First-principles data

PET-MAD-S 1.6 (machine-learned potential) predicts that Ba₂H₃Hf₂N₃ (P-4m2) has a bulk modulus B_0 of 105 GPa.